Compound, Symmetry, Case, Theory, Remark, Result
MoFeB2, Pnma, -, r2SCAN meta-GGA, -, density 7.856 g/cm³; mean distance to the nearest neighbour 1.976 Å; lattice constant a 5.224 Å; lattice constant b 3.184 Å; lattice constant c 8.815 Å; mean distance from the Fe site to its 5 nearest neighbours 2.029 Å
SrCaSnGeSe4, P1, -, BLYP, doubtful: it includes the strain energy of another functional's geometry, formation energy -1.3 eV/atom
Zn2HfZrN4, P2/m, -, HISS+SOC, -, calculated smallest direct gap 3.498 eV; shear modulus (Hill average) 60.12 GPa; Young's modulus (Hill average) 165.2 GPa; Poisson's ratio (Hill average) 0.374; longitudinal speed of sound in a polycrystal 5.919 km/s; transverse speed of sound in a polycrystal 2.654 km/s
WMoP2As2, Cm, -, DFT-LDA, -, density of states within about 0.2 eV of the Fermi level 0.184 states/eV per atom
SrCa2Cu9, R-3m, -2% biaxial strain in the (0001) plane, r2SCAN meta-GGA, -, strain normal to the (0001) plane 1.838 %
ZrMn6GaSn5, P-6m2, on the lattice of ZrMn6GaPb5, r2SCAN meta-GGA, -, elastic constant C13 19.52 GPa; elastic constant C33 114.3 GPa; elastic constant C44 35.07 GPa; largest spin moment on one atom 4.019 μB; Poisson's ratio (Hill average) 0.184; longitudinal speed of sound in a polycrystal 3.849 km/s
CuAlBr4, I-4, -, PET-MAD-S 1.6 (machine-learned potential), -, lowest optical phonon at the zone centre (negative if imaginary) 49.80 cm⁻¹
Mg6Se5S, P-62m, -, MACE-MPA-0 (machine-learned potential), -, bulk modulus 62 GPa
CH3N3O2Se, P-1, at 4 GPa, r²SCAN+D3(BJ), -, longest distance from O to its first shell of neighbours 1.610 Å; change in volume -14.27 %
Zr3Ir2RhGa3, P-62m, -, optB88-vdW, doubtful: it includes the strain energy of another functional's geometry, formation energy -0.9 eV/atom
RaAg2SiS4, I222, -, PET-MAD-S 1.6 (machine-learned potential), doubtful: it relaxed to a cell whose proportions differ from the given one's by over 8%, shear modulus (Hill average) 13.76 GPa; Young's modulus (Hill average) 37.73 GPa; Poisson's ratio (Hill average) 0.371; longitudinal speed of sound in a polycrystal 3.619 km/s; transverse speed of sound in a polycrystal 1.639 km/s; elastic Debye temperature 190.1 K
ScCo2Ga2, I4/mmm, -, r2SCAN meta-GGA, -, formation energy -0.3 eV/atom